Calculated properties

[r2SCAN meta-GGA] WMnB2 (I-4m2) (remark: the magnetic order is undecided): maximum local magnetic moment = 2.20 Bohr magnetons, magnetisation μ0M = 0.00 T, spin polarization ratio at the Fermi energy (absolute value) = 0.0 %, energy of the lowest non-ferromagnetic order relative to the ferromagnetic state = -4 meV per magnetic atom